| Compound | Space group | Case | Method | Remark | Result |
|---|---|---|---|---|---|
| AlN (wurtzite), B content 12.5% and La content 12.5% of cation sites | - | stress-free, Al₃₆B₆La₆N₄₈ SQS supercell, one configuration | DFT (LDA) | - | longitudinal sound speed along c at open circuit 8.72 km/s |
| reaction AlH(N(CH3)2)2* → Al(N(CH3)2)2* + H* on Al-terminated γ-TiAl(110) | - | - | harmonic transition-state theory on r2SCAN+rVV10//rev-vdW-DF2 | the same calculation in rev-vdW-DF2 missed its lab check on barriers; the slab's lower magnetic state isn't used | log10 of the forward rate constant in s⁻¹ (200 °C) 11.4; log10 of the forward rate constant in s⁻¹ (300 °C) 11.9; log10 of the forward rate constant in s⁻¹ (400 °C) 12.2; log10 of the backward rate constant in s⁻¹ (300 °C, per site at unit coverages) 8.2; log10 of the reaction probability per collision from the gas (300 °C) 0.0 |
| In monomer on monolayer MoS₂ | - | - | r2SCAN+rVV10 | this method missed its lab check on metal adatoms; may depend on the cell and k-mesh | adsorption energy from the free atom (negative if bound) -1.342 eV |
| β-silicon nitride | - | boron on the silicon site adjacent to germanium on the silicon site, charge -1, atom: N with 1 B at 1.58 Å, 1 Si at 1.71 Å and 1 Ge at 1.81 Å, 1.6 Å from the defect | r2SCAN ΔSCF | such values missed their lab check | core-level N 1s binding-energy shift (relative to the same site in the perfect crystal) -0.93 eV; core-level N 1s binding-energy shift (relative to the mean over N's sites in the perfect crystal) -1.23 eV; initial-state part of the N 1s shift (relative to the same site in the perfect crystal) -0.67 eV; final-state (screening) part of the N 1s shift (relative to the same site in the perfect crystal) -0.26 eV |
| vacuum-separated ZrO₂ (101) slab containing 8 cation planes and constructed from the non-centrosymmetric orthorhombic structure (space group Pca2_1) | - | polar along c, each face carrying 2 H₂O per 37 Å² surface cell | r2SCAN+rVV10 | not checked against measurements; it may have no barrier to the lower form; sensitive to the arrangement of H; only metastable; the k-mesh can miss a band edge | electron affinity (from the bulk band edge, polarization's positive face) 0.59 eV; electron affinity (from the bulk band edge, polarization's negative face) 2.54 eV |
| germanium | Fd-3m | PKA on the Ge sublattice, primary knock-on atom with 4 bonds to Ge, directed along [0.69 1 -0.38], 54° from head-on with a bonded neighbor, aimed 1.3 Å wide of the Ge atom 4.5 Å ahead, 144-atom system at 0 K | r2SCAN molecular dynamics | - | farthest excursion of the struck atom (after a recoil of 6.91 eV) 2.45 Å; farthest excursion of the struck atom (after a recoil of 8.29 eV) 2.86 Å; farthest excursion of the struck atom (after a recoil of 9.95 eV) 3.37 Å; farthest excursion of the struck atom (after a recoil of 11.9 eV) 5.38 Å; farthest excursion of the struck atom (after a recoil of 14.3 eV) 5.37 Å; farthest excursion of the struck atom (after a recoil of 17.2 eV) 5.51 Å |
| Si₄₆N₃₂C₂₆H₂₈ model of a-SiCN:H at 21 at% H | - | one NO molecule, lowest-energy solute site in one amorphous cell, centred 2.15 Å from the nearest atom of the solute-free host, minimum solute–host separation r(N–H) = 2.45 Å | PBE0-D3(BJ) on r2SCAN+rVV10 geometries | not checked against measurements; the glass is a bond-switching model; bonds of the glass change; the search can miss sites where the gas takes an electron or reacts; for the intact gas, which may also react with the glass | solution energy (from the free gas, negative if bound) -0.21 eV |
| isolated neutral Ga–Cd atom pair | - | for the lowest-energy unrestricted determinant found | scalar-relativistic Hartree-Fock | unlike r2SCAN's | net number of unpaired spins (1.5 Å apart) 3; net number of unpaired spins (1.6 Å apart) 3; net number of unpaired spins (1.8 Å apart) 3 |
| pristine (001) facet of monoclinic-phase HfO₂ | - | ordered monolayer of the thiol C8H18S (R-SH → RS* + H*, R = octyl, H* on a surface anion), surface density 3.79 molecules per nm², 1 in each cell | rev-vdW-DF2 | this kind of calculation missed its lab check | monolayer thickness (from the uncoated surface's top atom to the molecules', not counting H) 7.9 Å |
| reaction Co(Cp)* → Co(cyclo[CCHCHCHCH])* + H* on Co/Si-terminated CoSi(100) | - | - | r2SCAN+rVV10//rev-vdW-DF2 | this method puts whole depositions too far uphill; the slab's lower magnetic state isn't used | reaction energy (each species adsorbed separately) 0.63 eV |
| bulk Ge (Fd-3m) containing N_Ge defects at a site fraction of 1.56% (6.8×10²⁰ cm⁻³) | - | periodic charge-neutral doping, pristine r2SCAN lattice constants, SOC not included, using the L-valley conduction band edge | HSE06 on r2SCAN geometries | not checked against measurements | shift of the valence band edge on doping (aligned at the host's cores) -0.070 eV; spectral weight kept by the valence band edge 93 %; share of the valence band edge on N 1.6 % |
| single hydrogen atom at an oxygen vacancy site in amorphous In-Ga-Zn oxide, cation ratio In:Ga:Zn = 2:1:3 | - | q = 0, H–In = 1.90 and 2.06 Å, nearest O at 2.60 Å from H | DFT-r2SCAN | a learned potential made the glass | Bader charge of H -0.47 e |
| the aqueous reaction HF + InCl2(SbH2)(H2O) → InFCl2(H2O) + SbH3 | - | undissociated molecules at 1 mol/L in pure water, no explicit solvent | ωB97M-V/C-PCM//B3LYP-D4 | checked against only a few measurements | Gibbs energy of reaction at 25 °C 33.8 kJ/mol |
| clean Si(001)-(2×1) surface | - | band of the wag of BH2 bonded to Si (one mode per cell) at the reacting site after the step BH3(g) → BH2* + H* (at the two atoms of one dimer (bare Si and bare Si)), computational cell 2.4 nm² in area | rev-vdW-DF2 | not checked against measurements; the product may have lower forms | infrared intensity (per cell, field normal to the surface) 3.7 km/mol |
| wurtzite Al₀.₆₇Sc₀.₃₃N co-doped with Ti on 4.17% of cation sites and C on 4.17% of anion sites | - | stress-free, Al₃₀Sc₁₆Ti₂C₂N₄₆ SQS supercell, one configuration | DFT-PBEsol | - | static permittivity perpendicular to c (at fixed strain) 10.55; static permittivity along c (at fixed strain) 15.26 |
| amorphous In-Ga-Zn-O (In:Ga:Zn = 1:1:2) | - | O atom (neighbours Ga at 1.86 Å (which has 4 O), Zn at 2.09 Å (3 O), In at 2.12 Å (6 O), Zn at 2.13 Å (4 O); 3.5 Å from the defect) at an O vacancy (charge 0; the missing O was bonded to 3 In and 1 Zn; nearest metals In at 1.8 Å, Zn at 1.8 Å, In at 2.2 Å, In at 2.9 Å and Zn at 3.7 Å) | r2SCAN with half a core hole | such values missed their lab check; a learned potential made the glass | shift of the onset of the O K-edge absorption (relative to the same atom without the defect) 0.19 eV; shift of the centroid of the O K-edge absorption (relative to the same atom without the defect) 0.02 eV |